First-principles data

Compound	System	Theory	Remark	Result
Ta + W system (two neutral atoms in free space)	lowest-lying state found, measured from the free-atom dissociation limit	scalar-relativistic r²SCAN	not checked against measurements; lacks spin-orbit coupling, which matters here	interaction energy (1.8 Å apart) -1.095 eV; interaction energy (2 Å apart) -3.464 eV
Kr + Xe system (two neutral atoms in free space)	lowest-lying state found, measured from the free-atom dissociation limit	scalar-relativistic PBE0	the same calculation in r2SCAN missed its lab check on noble gases' repulsion below 80 eV	interaction energy (2.2 Å apart) 6.771 eV; interaction energy (2.4 Å apart) 3.773 eV; interaction energy (2.6 Å apart) 2.063 eV; interaction energy (2.8 Å apart) 1.104 eV; interaction energy (3 Å apart) 0.576 eV; interaction energy (3.25 Å apart) 0.245 eV
an isolated pair of neutral Ne and Bi atoms	lowest electronic state found, relative to the separate atoms	scalar-relativistic MP2	not checked against measurements; lacks spin-orbit coupling, which matters here	interaction energy (0.9 Å apart) 174.3 eV; interaction energy (1 Å apart) 112.2 eV; interaction energy (1.1 Å apart) 71.78 eV; interaction energy (1.2 Å apart) 46.25 eV; interaction energy (1.3 Å apart) 30.18 eV; interaction energy (1.4 Å apart) 20.04 eV
Fe + Pb system (two neutral atoms in free space)	lowest-lying state found, measured from the free-atom dissociation limit	scalar-relativistic ωB97M-V	not checked against measurements	interaction energy (0.8 Å apart) 476.2 eV; interaction energy (0.9 Å apart) 296.4 eV
C + Ni system (two neutral atoms in free space)	lowest-lying state found, measured from the free-atom dissociation limit	scalar-relativistic CCSD(T)	not checked against measurements	interaction energy (0.35 Å apart) 944.8 eV; interaction energy (0.4 Å apart) 676.5 eV; interaction energy (0.45 Å apart) 489.3 eV; interaction energy (0.5 Å apart) 352.9 eV; interaction energy (0.6 Å apart) 180.0 eV; interaction energy (0.7 Å apart) 94.16 eV
an isolated pair of neutral Pd and Au atoms	lowest electronic state found, relative to the separate atoms	scalar-relativistic r²SCAN	not checked against measurements	interaction energy (0.4 Å apart) 8109.7 eV; interaction energy (0.45 Å apart) 5635.2 eV; interaction energy (0.5 Å apart) 4031.7 eV; interaction energy (0.6 Å apart) 2215.4 eV; interaction energy (0.7 Å apart) 1273.9 eV; interaction energy (0.8 Å apart) 745.0 eV
Cl + Ta system (two neutral atoms in free space)	lowest-lying state found, measured from the free-atom dissociation limit	scalar-relativistic MP2	not checked against measurements	interaction energy (0.9 Å apart) 204.0 eV
F + S system (two neutral atoms in free space)	lowest-lying state found, measured from the free-atom dissociation limit	scalar-relativistic CCSD(T)	not checked against measurements	interaction energy (0.35 Å apart) 952.3 eV; interaction energy (0.4 Å apart) 683.5 eV; interaction energy (0.45 Å apart) 509.8 eV; interaction energy (0.5 Å apart) 392.9 eV; interaction energy (0.6 Å apart) 238.1 eV; interaction energy (0.7 Å apart) 132.5 eV